SnPrNaS₃ (P3m1, no. 156) / r²SCAN+rVV10 / cell volume per atom 25 Å³ per atom
Na9CoSi6O18 (R-3) / r²SCAN+rVV10 / net spin moment 0.0 μB/atom